Calculated properties

Formula & Symmetry & Case & Theory & Remark & Result \\
\hline
hexagonal InCuGa2O4 & #187 & +3.38% shear strain between [0001] and [11-20] & DFT (PBEsol) & - & total energy per atom referenced to zero strain 1.555 meV atom⁻¹; τ 1.256 GPa \\
rocksalt AgCl & #225 & +3% uniaxial strain along [001] & DFT-LDA & - & total energy per atom referenced to zero strain 2.631 meV atom⁻¹; uniaxial stress σ (positive in tension) 1.561 GPa \\
tetragonal Cd2SSe & #115 & +3% biaxial strain in the (110) plane, other dimensions held & Stillinger-Weber (force field) & - & total energy per atom referenced to zero strain 18.80 meV atom⁻¹; average in-plane normal stress (+ tensile, − compressive) 3.630 GPa \\
hexagonal Ti6AlSiC4 & #187 & -0.75% biaxial strain in the (0001) plane & MACE-MPA-0 (machine-learned potential) & - & total energy per atom referenced to zero strain 1.950 meV atom⁻¹; average in-plane normal stress (+ tensile, − compressive) -3.420 GPa \\
monoclinic Sc3AlN4 & #6 & -3% biaxial strain in the (010) plane, other dimensions held & SevenNet-l3i5 (machine-learned potential) & - & total energy per atom referenced to zero strain 22.22 meV atom⁻¹; average in-plane normal stress (+ tensile, − compressive) -10.23 GPa \\
tetragonal Hf2PtNiGe2 & #115 & +2% biaxial strain in the (001) plane & PET-MAD-S 1.6 (machine-learned potential) & - & total energy per atom referenced to zero strain 8.832 meV atom⁻¹; average in-plane normal stress (+ tensile, − compressive) 3.915 GPa \\
GaAlBi2 & P3m1 & +2% biaxial strain in the (0001) plane & DFT (PBEsol) & - & total energy per atom referenced to zero strain 6.907 meV atom⁻¹; average in-plane normal stress (+ tensile, − compressive) 1.720 GPa \\
rhombohedral ScGaZnO4 & #160 & -3% uniaxial strain along [11-20] & PET-OMat-S (machine-learned potential) & - & total energy per atom referenced to zero strain 6.069 meV atom⁻¹; uniaxial stress σ (positive in tension) -5.611 GPa \\
Al12Sb3PAs8 & Cm & +1% biaxial strain in the (001) plane & DFT (PBE) & - & total energy per atom referenced to zero strain 1.735 meV atom⁻¹; average in-plane normal stress (+ tensile, − compressive) 1.136 GPa \\
orthorhombic Ga2AlAs3 & #44 & +1.6% uniaxial strain along [010] & GFN1-xTB (tight binding) & - & total energy per atom referenced to zero strain 1.397 meV atom⁻¹; uniaxial stress σ (positive in tension) 1.172 GPa \\
monoclinic Hf5N5O2 & #12 & +0.8% biaxial strain in the (001) plane & PET-OMat-S (machine-learned potential) & - & total energy per atom referenced to zero strain 2.495 meV atom⁻¹; average in-plane normal stress (+ tensile, − compressive) 4.261 GPa \\
rhombohedral Bi3SbTe6 & #160 & -1% biaxial strain in the (0001) plane & DFT-LDA & - & total energy per atom referenced to zero strain 1.406 meV atom⁻¹; average in-plane normal stress (+ tensile, − compressive) -0.720 GPa \\
orthorhombic BaSrZr2O6 & #44 & -2% biaxial strain in the (010) plane & revPBE & doubtful: it includes the strain energy of another functional's geometry & total energy per atom referenced to zero strain 35.39 meV atom⁻¹ \\
10H-ZnS & - & -0.8% biaxial strain in the (10-10) plane & PET-MAD-S 1.6 (machine-learned potential) & - & total energy per atom referenced to zero strain 0.993 meV atom⁻¹; average in-plane normal stress (+ tensile, − compressive) -1.053 GPa \\
orthorhombic Sr2HfTiO6 & #25 & +1.5% shear strain between [010] and [100] & DFT (PBEsol) & - & total energy per atom referenced to zero strain 0.853 meV atom⁻¹; τ 1.411 GPa \\
monoclinic ZrTiO4 & #7 & -0.75% uniaxial strain along [100] & DFT (PBEsol) & - & total energy per atom referenced to zero strain 0.519 meV atom⁻¹; uniaxial stress σ (positive in tension) -1.848 GPa \\
monoclinic Ge3Si & #8 & +3% biaxial strain in the (001) plane & DFT-LDA & - & total energy per atom referenced to zero strain 18.94 meV atom⁻¹; average in-plane normal stress (+ tensile, − compressive) 4.536 GPa \\
tetragonal Fe2Co3Ga & #123 & +3% biaxial strain in the (100) plane, other dimensions held & PET-OMat-S (machine-learned potential) & - & total energy per atom referenced to zero strain 23.56 meV atom⁻¹; average in-plane normal stress (+ tensile, − compressive) 10.15 GPa \\
Ru & - & +3.38% shear strain between [0001] and [1-100] & GFN1-xTB (tight binding) & - & total energy per atom referenced to zero strain 6.781 meV atom⁻¹; τ 4.502 GPa \\
rhombohedral CdZnTeSe & #160 & +3.6% shear strain between [1-100] and [0001] & DFT-LDA & doubtful: it includes the strain energy of another functional's geometry & total energy per atom referenced to zero strain 2.002 meV atom⁻¹ \\
monoclinic Zn2SnGeN4 & #7 & +1.5% uniaxial strain along [001], other dimensions held & DFT (PBE) & - & total energy per atom referenced to zero strain 2.132 meV atom⁻¹; uniaxial stress σ (positive in tension) 3.714 GPa \\
tetragonal HfSiSe & #129 & +2% biaxial strain in the (001) plane, other dimensions held & DFT (PBEsol) & doubtful & total energy per atom referenced to zero strain 12.05 meV atom⁻¹ \\
chalcopyrite ZnSnP2 & - & -1.5% uniaxial strain along [001] & PBE+D3(BJ) & - & total energy per atom referenced to zero strain 0.676 meV atom⁻¹; uniaxial stress σ (positive in tension) -0.956 GPa \\
orthorhombic ZrHf2TiS8 & #21 & +2% uniaxial strain along [001] & DFT-LDA & - & total energy per atom referenced to zero strain 2.448 meV atom⁻¹; uniaxial stress σ (positive in tension) 1.918 GPa \\
cubic Zr3Sc & #221 & +3.38% shear strain between [110] and [001] & PET-MAD-S 1.6 (machine-learned potential) & - & total energy per atom referenced to zero strain 3.030 meV atom⁻¹; τ 1.252 GPa \\
orthorhombic Sb4Se3S3 & #31 & -0.8% biaxial strain in the (010) plane & PET-MAD-S 1.6+D3(BJ) (machine-learned potential) & - & total energy per atom referenced to zero strain 0.715 meV atom⁻¹; average in-plane normal stress (+ tensile, − compressive) -0.529 GPa \\
Si2AsP & - & isolated sheet, +2% biaxial strain in its plane & DFT (PBE) & - & total energy per atom referenced to zero strain 7.436 meV atom⁻¹; mean in-plane 2D stress (positive = tensile) 1.864 N/m \\
monoclinic HfWO4 & #4 & +1.5% shear strain between [100] and [010] & DFT (PBEsol) & - & total energy per atom referenced to zero strain 0.895 meV atom⁻¹; τ 1.776 GPa \\
HfZr2TiO8 & C222 & +3% biaxial strain in the (001) plane & PET-OMAD-S (machine-learned potential) & - & total energy per atom referenced to zero strain 12.79 meV atom⁻¹; average in-plane normal stress (+ tensile, − compressive) 5.186 GPa \\
monoclinic TaNbO5 & #6 & +2.4% biaxial strain in the (010) plane & DFT (PBE) & - & total energy per atom referenced to zero strain 20.13 meV atom⁻¹; average in-plane normal stress (+ tensile, − compressive) 8.517 GPa \\
monoclinic Ta2WPtSi4 & #6 & -0.75% uniaxial strain along [010] & PET-OMAD-S (machine-learned potential) & - & total energy per atom referenced to zero strain 0.319 meV atom⁻¹; uniaxial stress σ (positive in tension) -1.001 GPa \\
beta-GaAlO3 & - & -1% biaxial strain in the (001) plane & PET-OMat-S (machine-learned potential) & - & total energy per atom referenced to zero strain 2.393 meV atom⁻¹; average in-plane normal stress (+ tensile, − compressive) -3.692 GPa \\